Computed values

Compound; Symmetry; Case; measured; Theory; Remark; Specific surface energy [J/m2]
(010)-oriented cotunnite-type CaF2 surface; -; 7.3 Å film; CaF2 (phase not stated): surface energy 0.45 J/m² (78 K); SevenNet-0+D3(BJ) (machine-learned potential); -; 0.81
(11-20)-oriented wurtzite ZnSe surface; #186; 7.9 Å film; ZnSe (F-43m): surface energy 0.6 J/m² ((110) face, fracture energy, fracture experiments); LDA; -; 0.53
PdPtTe2; P-3m1; (11-20) surface, 6.3 Å film; -; GGA-PBEsol; -; 0.58
(11-20)-oriented Pb4CdSTe4 surface; #160; 4.4 Å film; -; r²SCAN; -; 0.17
(010)-oriented ZrTiSi4 surface; #38; 3.6 Å film; -; GGA-PBEsol; -; 2.23
(001)-oriented MgO surface; -; 8.4 Å film; surface energy 1.2 J/m² (rock-salt, (001) face); PBE+D3(BJ); -; 1.37
(110)-oriented Ni2AlSb surface; #25; 9.6 Å film; -; PET-OMat-S (machine-learned potential); -; 0.58
(010)-oriented GaAl4AsSb4 surface; #1; 6.5 Å film; -; GGA-PBE; -; 0.57
(010)-oriented AgCuSnSe3 surface; #8; 4.1 Å film; -; PET-MAD-S 1.6 (machine-learned potential); -; 0.30
Sc2Ta2GaAs; F222; (110) surface, 4.5 Å film; -; PET-OMAD-S (machine-learned potential); -; 1.66
(100)-oriented HfZrSi2 surface; #11; 5.3 Å film; -; MACE-MPA-0 (machine-learned potential); -; 1.86
(100)-oriented K2Au3 surface; #71; 4.8 Å film; -; GGA-PBEsol; -; 0.48
LiF; Fm-3m; (001) surface, 4.0 Å film; LiF (Fm-3m): surface energy 0.34 J/m² (single crystal); PBE+D3(BJ); doubtful: it includes the strain energy of another functional's geometry; 0.57
(110)-oriented pyrite PdSe2 surface; -; 4.5 Å film; -; GGA-PBEsol; -; 0.50
Zr; Fm-3m; (001) surface, 6.8 Å film; Zr (α (hcp), P63/mmc): mean surface energy 1.9 J/m²; GGA-PBE; -; 1.42
(0001)-oriented covellite CuS surface; #194; 21.6 Å film; -; GGA-PBE; doubtful: it includes the strain energy of another functional's geometry; 0.62